compound; symmetry; lab value; functional; wavenumber of the highest-lying longitudinal polar phonon [cm⁻¹]
KScMo2O8; P-3m1; -; r2SCAN; 976
SrAs; P-62m; -; r²SCAN and r²SCAN+rVV10; 200
orthorhombic barium chloride hydroxide (Ba(OH)Cl); Pnma; -; r2SCAN; 3708
crednerite CuMnO2; -; -; r²SCAN+U and HSE06; 737
hexagonal LiBaAs; P-6m2; -; r²SCAN and r²SCAN+rVV10; 383
Ba2Fe2O5; Imma; -; r²SCAN+U and HSE06; 810
rhombohedral Mg2MnSnO6; R3; -; r²SCAN+U and HSE06; 750
orthorhombic magnesium tetraboride (MgB4); Pnma; -; r2SCAN; 1135
cubic Tl3NbS4; I-43m; -; r²SCAN and r²SCAN+rVV10; 438
hexagonal zinc monoxide (ZnO); P63mc; ZnO (wurtzite, P63mc): zone-centre LO phonon 584 cm⁻¹ (E1, Raman); r2SCAN; 562
orthorhombic Sr2YNi2AlO7; Ima2; -; r²SCAN+U and HSE06; 889
monoclinic Zr(H2PO4)(PO4)·2H2O; P21; -; r²SCAN and r²SCAN+rVV10; 3621
β-copper(II) diphosphate; -; -; r²SCAN and HSE06; 1254
LaMo3(BO3)4; R32; -; r²SCAN+U and HSE06; 1428
triclinic PbC12N4H10Cl2; P-1; -; r²SCAN and r²SCAN+rVV10; 3191
monoclinic Cu2Al2SeS3; C2; -; r2SCAN; 484